{"compound": "LaCoGe6", "space_group": "P4/mmm", "method": "DFT-HSE06", "calculated VBM–CBM gap [eV]": 0.00}
{"compound": "Pb2SbTaO6", "space_group": "R-3", "system": "at 6 GPa", "method": "rev-vdW-DF2", "calculated VBM–CBM gap [eV]": 1.42}